Calculated properties

[DFT (PBEsol)] K4Pd2Te3Se [Cm]: calculated energy gap = 0.45 eV
[hybrid DFT (HSE06)] ZnHg₃Te₄ [Amm2, #38]: calculated energy gap = 0.38 eV